Computed values

GGA-PBEsol gives In5Sn in R32, no. 155 (+1% biaxial strain in the (0001) plane) a mean in-plane stress σ∥ (positive = tensile) of 0.412 GPa.

GGA-PBEsol gives Cs2AgSbI6 in P4/mmm, no. 123 (+1.2% biaxial strain in the (100) plane) a mean in-plane stress σ∥ (positive = tensile) of 0.404 GPa.

CHGNet 0.3.0 (machine-learned potential) predicts that MoWO6 in P4mm (+1.2% biaxial strain in the (110) plane) has a mean in-plane stress σ∥ (positive = tensile) of 3.847 GPa.

vdW-DF-cx gives BiSbTe2 in P3m1, no. 156 (-3.6% biaxial strain in the (0001) plane) a mean in-plane stress σ∥ (positive = tensile) of -2.549 GPa.